{"compound": "Cs4AmF10", "space_group": "C2/m, no. 12", "method": "r2SCAN shifted to the HSE06 gap", "static index of refraction (electronic only)": 1.58, "ε∞": 2.51, "refractive index at 589 nm": 1.63, "optical anisotropy Δn in the long-wavelength limit": 0.069, "optical anisotropy Δn (589 nm)": 0.084, "direct absorption edge (α = 1 μm⁻¹) [eV]": 3.28}